We ran r2SCAN with HSE06 band edges on a La-for-Sr substitution in distorted perovskite strontium hafnium sulfide (under the most favorable growth conditions for the defect) and found that its formation energy with Fermi level in mid gap is -1.07 eV.
We ran r2SCAN on the complex formed by a C-for-O substitution and an O vacancy defect in quartz (silicon dioxide) (P3221) (remark: the host may rearrange around C_O–v_O(+4); C_O–v_O(+4) may not be converged) and found that its metastable transition level above valence band (+4/+3) is -0.33 eV.
We ran r2SCAN+rVV10 on a (001)-oriented surface of tin(II) sulfide (SnS) (Cmcm) (outermost layer a half-occupied layer of SnS, subsurface SnS) and found that its tensile surface stress averaged over directions is 0.1 N/m.
When a (100)-oriented surface of wilkmanite (trinickel tetraselenide) (C2/m) (outermost layer Ni, subsurface Se) is calculated with r2SCAN, the surface energy is 0.33 J/m2.
We ran r2SCAN on a (210)-oriented B1 calcium sulphide surface (outermost layer a half-occupied layer of CaS, subsurface CaS) and found that its filled surface states above valence top is 0.17 eV and its tensile surface stress averaged over directions is 0.7 N/m.
We ran r2SCAN on the complex formed by a Hf-for-Al substitution and an O vacancy defect in rhombohedral LAO (R-3c) and found that its binding energy (positive if they attract) (Hf_Al(+1) + v_O(+2) → Hf_Al–v_O(+3)) is -0.98 eV, its binding energy (positive if they attract) (Hf_Al(+1) + v_O(+1) → Hf_Al–v_O(+2)) is -0.34 eV and its binding energy (positive if they attract) (Hf_Al(+1) + v_O(0) → Hf_Al–v_O(+1)) is 0.08 eV.
When a Pb-for-Tl substitution in Tl2GeSe3 (P-1) (most favourable growth environment for this defect, position 2i, (x, y, z) = (0.25, 0.18, 0.89)) is calculated with r2SCAN+rVV10 with HSE06 band edges, the formation energy with Fermi level at valence band top (charge +1) is -0.35 eV and the formation energy with Fermi level at valence band top (charge -1) is 2.01 eV.
When a Zr-for-Tm substitution in UTm6O12 (R-3) is calculated with r2SCAN with HSE06 band edges (remark: further charges may be stable; Its formation energy is below zero at every Fermi level, so either the crystal takes up this defect in bulk, or a competing phase that would limit it isn't listed), the zero phonon line (hole capture at charge 0) is 2.68 eV, the relaxation energy (hole capture at charge 0) is 0.68 eV, the mean phonon energy (hole capture at charge 0) is 76 meV, the lower bound on the Huang Rhys factor (hole capture at charge 0) is 8.9, the classical barrier to nonradiative capture (hole capture at charge 0) is 1.48 eV and the emission peak if radiative (hole capture at charge 0) is 2.00 eV.